Calculated properties

Q: What does r2SCAN give for the Tb/CdZnTe<sub>2</sub>(110) metal-semiconductor junction?
A: The γ<sub>int</sub> is -1.74 J/m^2.

Q: What does r2SCAN give for PdGa5 on 6H-SiC(0001)?
A: The γ<sub>int</sub> is 1.38 J/m^2.

Q: What does r2SCAN give for the PtSi/Si(110) metal-semiconductor junction, with Ga segregation?
A: The γ<sub>int</sub> is 0.66 J/m^2.

Q: What does r2SCAN give for the ScCu<sub>2</sub>Ga/3C-SiC(110) metal-semiconductor junction?
A: The γ<sub>int</sub> is 1.81 J/m^2.

Q: What does r2SCAN give for the PdSn<sub>4</sub>/ZnS(110) metal-semiconductor junction?
A: The γ<sub>int</sub> is 0.76 J/m^2.

Q: What does r2SCAN give for the Ti<sub>5</sub>Si<sub>3</sub>/Si(110) metal-semiconductor junction, with Pt segregation?
A: The γ<sub>int</sub> is 0.15 J/m^2.

Task: estimate the r2SCAN result for the Zr<sub>2</sub>Ni/GaN(000-1) metal-semiconductor junction.
Answer: γ<sub>int</sub> -2.54 J/m^2

Task: estimate the r2SCAN result for the IrGa/Si(111) metal-semiconductor junction.
Answer: γ<sub>int</sub> -0.02 J/m^2

Q: What does r2SCAN give for the Ni<sub>3</sub>Si/Si(111) metal-semiconductor junction, with Sb segregation?
A: The γ<sub>int</sub> is 0.66 J/m^2.

Q: What does r2SCAN give for the LaRu<sub>2</sub>/AlN(0001) metal-semiconductor junction?
A: The γ<sub>int</sub> is 1.06 J/m^2.

Q: What does r2SCAN give for the ZrAs/SiGe(110) metal-semiconductor junction?
A: The γ<sub>int</sub> is 1.16 J/m^2.

Task: estimate the r2SCAN result for the YSb/InP(100) metal-semiconductor junction.
Answer: γ<sub>int</sub> -0.38 J/m^2

Q: What does r2SCAN give for the ScSi/Si(100) metal-semiconductor junction, with N segregation?
A: The γ<sub>int</sub> is 0.70 J/m^2.

Task: estimate the r2SCAN result for the Y/ZnSe(001) metal-semiconductor junction.
Answer: γ<sub>int</sub> -3.67 J/m^2

Q: What does r2SCAN give for the V<sub>3</sub>Si/AlGaSb<sub>2</sub>(001) metal-semiconductor junction?
A: The γ<sub>int</sub> is 1.39 J/m^2.

Task: estimate the r2SCAN result for the Ga/CdTe(001) metal-semiconductor junction.
Answer: γ<sub>int</sub> 0.40 J/m^2

Q: What does r2SCAN give for the Y<sub>3</sub>Si<sub>5</sub>/Si(100) metal-semiconductor junction, with W segregation?
A: The γ<sub>int</sub> is 1.22 J/m^2.

Task: estimate the r2SCAN result for Lu3Si5 on CdSe(0001).
Answer: γ<sub>int</sub> -1.05 J/m^2

Q: What does r2SCAN give for the Mo<sub>3</sub>Ga/H-terminated diamond(111) metal-semiconductor junction?
A: The γ<sub>int</sub> is 1.82 J/m^2.

Q: What does r2SCAN give for the TaPd<sub>2</sub>/ZnO(10-10) metal-semiconductor junction?
A: The γ<sub>int</sub> is 0.85 J/m^2.

Q: What does r2SCAN give for Hf2Ni on InAlAs2(001)?
A: The γ<sub>int</sub> is 0.04 J/m^2.

Q: What does r2SCAN give for AuZn on ZnO(0001)?
A: The γ<sub>int</sub> is 0.85 J/m^2.

Task: estimate the r2SCAN result for the PdAs<sub>2</sub>/AlGaN<sub>2</sub>(0001) metal-semiconductor junction.
Answer: γ<sub>int</sub> 1.84 J/m^2

Q: What does r2SCAN give for the Ta<sub>2</sub>Ni/ZnO(0001) metal-semiconductor junction?
A: The γ<sub>int</sub> is -1.73 J/m^2.